{"compound": "h-BN", "space_group": "P63/mmc", "system": "Mg on B's site next to interstitial H, at the measured lattice, charge +1, C1 but nearly Cs symmetry", "method": "DFT-HSE06", "bond length r(H–N) in the defect centre [Å]": 1.017, "d(H···N) from the defect H to the closest acceptor it faces [Å]": 2.124}